Simulation summary

LAK on r²SCAN geometries run on amorphous InGaO_x (In/Ga = 1/2), O atom (bonded to 1 In and 2 Ga at 1.83 to 2.10 Å), pristine, quenched model 8 (remark: such values missed their lab check; a learned potential made the glass) finished: quadrupole coupling C_Q of ¹⁷O = 5.00 MHz
r2SCAN meta-GGA run on amorphous InGaO_x (In/Ga = 1/5), O atom (bonded to 1 In and 2 Ga; 3.59 Å from the defect) at interstitial H (charge +1; as a hydroxyl; nearest metals Ga at 2.4 Å, Ga at 2.5 Å, Ga at 2.6 Å, Ga at 3.0 Å and Ga at 3.4 Å) (remark: such values missed their lab check; a learned potential made the glass) finished: quadrupole coupling C_Q of ¹⁷O = 5.98 MHz, field-gradient asymmetry η = 0.37
HSE06 on r²SCAN geometries run on amorphous GaZnO_x (Ga/Zn = 1/1), O atom (bonded to 1 Ga and 3 Zn; to 1 Ga and 2 Zn without the defect; 3.03 Å from the defect) at an O vacancy with one H 3.9 Å away (charge -1; as H on metal; the missing O was bonded to 3 Ga; the metals nearest to the vacant site are Ga at 1.3 Å, Ga at 1.5 Å, Zn at 1.8 Å, Zn at 3.2 Å and Zn at 3.3 Å) (remark: such values missed their lab check; a learned potential made the glass; metals trap two of the electrons) finished: quadrupole coupling C_Q of ¹⁷O = 4.19 MHz
LAK on r²SCAN geometries run on amorphous phase of InGaZnO4 (3 K/ps quench), O atom (bonded to 4 In; 3.68 Å from the defect) at an O vacancy holding one H (charge -1; as H on metal; the missing O was bonded to 2 In and 2 Zn; nearest metals In at 1.7 Å, Zn at 1.9 Å, In at 2.1 Å, Zn at 2.4 Å and Ga at 3.4 Å) (remark: such values missed their lab check; a learned potential made the glass; it may ionize in a larger cell; metals trap two of the electrons, and in HSE06 such forms are almost never as stable as charge +1; the sign means little, as η is near 1) finished: quadrupole coupling C_Q of ¹⁷O = -1.54 MHz